Simulation summary

We ran a learned potential, harmonic, on a structure that the potential relaxed and DFT didn't on rhombohedral SrMn(CO$_3$)$_2$ (R$\bar{3}$) and found that its MLIP-predicted lowest ω$_{opt}$(Γ) (< 0 if imaginary) is 68 cm^-1, its maximum phonon frequency at Γ from a machine-learned interatomic potential (no NAC) is 1450 cm^-1, its MLIP-predicted frequency of the softest cell-doubling mode (negative for an unstable mode) is -33 cm^-1, its MLIP minimum phonon frequency ω$_{min}$ (negative if imaginary, otherwise 0) is -33 cm^-1 and its maximum phonon frequency (machine-learning potential) is 1569 cm^-1.
When rhombohedral lithium lutetium yttrium nitride Li$_2$Lu$_2$Y$_4$N$_7$ (R$\bar{3}$m) is calculated with a learned potential, harmonic, on a structure that the potential relaxed and DFT didn't, the MLIP-predicted lowest ω$_{opt}$(Γ) (< 0 if imaginary) is 56 cm^-1, the maximum phonon frequency at Γ from a machine-learned interatomic potential (no NAC) is 580 cm^-1, the MLIP-predicted frequency of the softest cell-doubling mode (negative for an unstable mode) is 31 cm^-1, the MLIP minimum phonon frequency ω$_{min}$ (negative if imaginary, otherwise 0) is 0 cm^-1, the maximum phonon frequency (machine-learning potential) is 580 cm^-1 and the mean phonon frequency ⟨ω⟩ (MLIP) is 318 cm^-1.
When cubic Na$_3$B$_7$O$_{12}$ (F$\bar{4}$3c) is calculated with a learned potential, harmonic, on a structure that the potential relaxed and DFT didn't, the MLIP-predicted lowest ω$_{opt}$(Γ) (< 0 if imaginary) is 68 cm^-1, the maximum phonon frequency at Γ from a machine-learned interatomic potential (no NAC) is 1454 cm^-1, the MLIP-predicted frequency of the softest cell-doubling mode (negative for an unstable mode) is 57 cm^-1, the MLIP minimum phonon frequency ω$_{min}$ (negative if imaginary, otherwise 0) is 0 cm^-1, the maximum phonon frequency (machine-learning potential) is 1470 cm^-1 and the mean phonon frequency ⟨ω⟩ (MLIP) is 636 cm^-1.
When rhombohedral Y$_3$Zr$_9$Pt$_9$Au$_3$Sb$_{16}$ (R3) is calculated with a learned potential, harmonic, on a structure that the potential relaxed and DFT didn't, the MLIP-predicted lowest ω$_{opt}$(Γ) (< 0 if imaginary) is 60 cm^-1, the maximum phonon frequency at Γ from a machine-learned interatomic potential (no NAC) is 219 cm^-1, the MLIP-predicted frequency of the softest cell-doubling mode (negative for an unstable mode) is 37 cm^-1, the MLIP minimum phonon frequency ω$_{min}$ (negative if imaginary, otherwise 0) is 0 cm^-1, the maximum phonon frequency (machine-learning potential) is 220 cm^-1 and the mean phonon frequency ⟨ω⟩ (MLIP) is 134 cm^-1.
We ran a learned potential, harmonic, on a structure that the potential relaxed and DFT didn't on orthorhombic Li$_4$ON$_2$ (Immm) and found that its MLIP-predicted lowest ω$_{opt}$(Γ) (< 0 if imaginary) is -135 cm^-1, its maximum phonon frequency at Γ from a machine-learned interatomic potential (no NAC) is 1428 cm^-1, its MLIP-predicted frequency of the softest cell-doubling mode (negative for an unstable mode) is -134 cm^-1, its MLIP minimum phonon frequency ω$_{min}$ (negative if imaginary, otherwise 0) is -135 cm^-1 and its maximum phonon frequency (machine-learning potential) is 1428 cm^-1.
When hexagonal Pt$_{12}$Si$_5$B (P$\bar{6}$2m) (element: B) is calculated with a learned potential, harmonic, on a structure that the potential relaxed and DFT didn't, the MLIP-predicted lowest ω$_{opt}$(Γ) (< 0 if imaginary) is 12 cm^-1, the maximum phonon frequency at Γ from a machine-learned interatomic potential (no NAC) is 400 cm^-1, the MLIP-predicted frequency of the softest cell-doubling mode (negative for an unstable mode) is -14 cm^-1, the MLIP minimum phonon frequency ω$_{min}$ (negative if imaginary, otherwise 0) is -29 cm^-1 and the maximum phonon frequency (machine-learning potential) is 417 cm^-1.
We ran a learned potential, harmonic, on a structure that the potential relaxed and DFT didn't on NiPt7Si4 (P-43m) and found that its MLIP-predicted lowest ω$_{opt}$(Γ) (< 0 if imaginary) is 92 cm^-1, its maximum phonon frequency at Γ from a machine-learned interatomic potential (no NAC) is 428 cm^-1, its MLIP-predicted frequency of the softest cell-doubling mode (negative for an unstable mode) is 58 cm^-1, its MLIP minimum phonon frequency ω$_{min}$ (negative if imaginary, otherwise 0) is 0 cm^-1, its maximum phonon frequency (machine-learning potential) is 428 cm^-1 and its mean phonon frequency ⟨ω⟩ (MLIP) is 204 cm^-1.
We ran a learned potential, harmonic, on a structure that the potential relaxed and DFT didn't on cubic lanthanum rhodium hydride La$_4$RhH$_{12}$ (Im$\bar{3}$m) and found that its MLIP-predicted lowest ω$_{opt}$(Γ) (< 0 if imaginary) is 52 cm^-1, its maximum phonon frequency at Γ from a machine-learned interatomic potential (no NAC) is 1445 cm^-1, its MLIP-predicted frequency of the softest cell-doubling mode (negative for an unstable mode) is 53 cm^-1, its MLIP minimum phonon frequency ω$_{min}$ (negative if imaginary, otherwise 0) is 0 cm^-1, its maximum phonon frequency (machine-learning potential) is 1445 cm^-1 and its mean phonon frequency ⟨ω⟩ (MLIP) is 644 cm^-1.